DFT results

tetragonal Co₄Fe₂AlGe (space group P4/nmm, tetragonal) | PBE | total magnetic moment per atom 1.3 μB per atom
rhombohedral CuFeHf₂O₆ (space group R3, rhombohedral) | PBE+U | total magnetic moment per atom 0.5 μB per atom
Co2B (space group I4/mcm) | PBE (remark: doubtful) | total magnetic moment per atom 0.7 μB per atom [expt.: saturation moment per atom = 0.507 μB (Al2Cu type, bulk magnetic measurements)]
tetragonal Fe₅Co₂MnNi₂ (space group P4/mmm, tetragonal), P = 6 GPa | PBEsol | total magnetic moment per atom 1.9 μB per atom
tetragonal CoCuAl₂ (space group P4/mmm, tetragonal), P = 8 GPa | PBEsol | total magnetic moment per atom 0.0 μB per atom
orthorhombic Mn₂Co₃Pt₃ (space group Pmm2, orthorhombic), same cell size and shape as Mn₂Co₃Ni₃ | r2SCAN (remark: doubtful: it relaxed to a cell whose proportions differ from the given one's by over 8%) | total magnetic moment per atom 1.6 μB per atom
tetragonal MnCo₆Pt (space group P4/mmm, tetragonal), biaxial ε_∥ = +1.5%, (100) plane | PBE | total magnetic moment per atom 1.4 μB per atom
hexagonal Mn₃Co₂Al₃ (space group P-6m2, hexagonal), same cell size and shape as Mn₃Ir₂Al₃ | PBEsol | total magnetic moment per atom 1.5 μB per atom
C14 Laves phase TiFe2 (space group P63/mmc) | LAK (remark: doubtful) | total magnetic moment per atom 1.1 μB per atom
cubic MoCo₃ (space group Pm-3m, cubic), same cell size and shape as TaCo₃ | PBEsol | total magnetic moment per atom 0.2 μB per atom
tetragonal BaMnSb₂ (space group I4/mmm, tetragonal) | vdW-DF-cx (remark: not the ground state) | total magnetic moment per atom 1.0 μB per atom
Fe2CoNi (space group P4/mmm), -0.5% biaxial strain in the (001) plane | PW91 | total magnetic moment per atom 1.9 μB per atom
trigonal Ge₂V₂Te₅ (space group P-3m1, trigonal), P-3m1 chemical order, 29% hetero-pairs | PBEsol | total magnetic moment per atom 0.5 μB per atom
tetragonal Pd₃Fe (space group I4/mmm, tetragonal) | PBEsol | total magnetic moment per atom 1.0 μB per atom [expt.: Pd3Fe (Cu3Au type, Pm-3m): saturation moment per atom = 1.09 μB (0 K, ordered state)]
trigonal MnCl₂ (space group P-3m1, trigonal) | LDA+U (remark: not the ground state) | total magnetic moment per atom 1.7 μB per atom
orthorhombic Rb₃NiSb₄ (space group Cmcm, orthorhombic) | PBE | total magnetic moment per atom 0.0 μB per atom